When a 2D sheet of antimony selenide (Sb2Se3) is calculated with r²SCAN+D4, the hole effective mass (harmonic mean over directions) is 0.527 m₀.
When H4HfS4Zr in C2/m is calculated with LDA (remark: doubtful), the hole effective mass (harmonic mean over directions) is 0.341 m₀.